Calculations on a neutral Hg vacancy in Hg2TeS [I-42d] (Hg-rich) with r²SCAN+rVV10 yield a defect formation enthalpy ΔHf of 1.24 eV.